Compound; System; Theory; Remark; Result
bare TiN(100); "reaction Ru(cymene)(chd) → Ru(cymene)* + chd* (Ru(cymene)(chd) = (1,3-cyclohexadiene)(p-cymene)ruthenium) at a full inhibitor layer of aniline (bound by aniline → C6H6N* + ½ H2; 4.5 per nm²), 1.78 nm² cell, gas at 10 Pa"; transition-state theory on optB88-vdW//r2SCAN+rVV10; "not checked against measurements; a surface atom is drawn up, over an unknown barrier; from a constrained structure, not a true saddle; with estimated vibrations"; log10(k/s⁻¹) from the adsorbed state at 250 °C -45.0
clean Cu(111) surface; "reaction CCTBA → Co2(CO)5(C6H10)* + CO* (CCTBA = dicobalt hexacarbonyl tert-butylacetylene) at a full inhibitor layer of aniline (bound by aniline → C6H6N* + ½ H2; 5.4 per nm²), 1.48 nm² cell, gas at 10 Pa"; transition-state theory on r2SCAN+rVV10; "not checked against measurements; a product has no bond to the surface, and might desorb; a structure isn't fully relaxed; a surface atom is drawn up, over an unknown barrier; from a constrained structure, not a true saddle; its electronic state is in doubt; the product can fall back, so it assumes a further step that takes 1 s; with estimated vibrations"; "log10 of the net rate per site in s⁻¹ at 150 °C, ignoring competing reactions -30.2; log10 of the net rate per site in s⁻¹ at 250 °C, ignoring competing reactions -27.0; log10 of the net rate per site in s⁻¹ at 350 °C, ignoring competing reactions -24.8"